DFT results

compound  case  theory  remark  change in the vacuum level from the unmodified surface, with potentials aligned deep in the slab [eV]
rearranged model of NH2- and NH-bearing amorphous Si3N4 with HF adsorbed at an areal density of 0.9 nm⁻²  1.16 nm² slab cell  RPBE//r2SCAN+rVV10  a rebuilt layer, which a real surface needn't reach; one patch of a glass that a learned potential made  -0.17
α-quartz SiO2(0001) with 9.7 geminal silanols per nm², after adsorbing 5.6 HF per nm²  1.44 nm² cell  HSE06//r2SCAN+rVV10  -  -0.06
initially bare a-HfO2 with 5.0 HBr adsorbed per nm²  1.20 nm² slab cell  r2SCAN+rVV10  a rebuilt layer, which a real surface needn't reach; one patch of a glass that a learned potential made  0.89
initially bare AlN(10-10), after replacing 3.2 N per nm² by 3 Cl each  0.93 nm² slab cell  rev-vdW-DF2//r2SCAN+rVV10  -  1.68
initially clean Si(100)-p(2×2) with buckled dimers after adsorption of 0.8 HBr molecules per nm²  1.18 nm² slab cell  r2SCAN+rVV10  this method missed its lab check on level shifts  0.06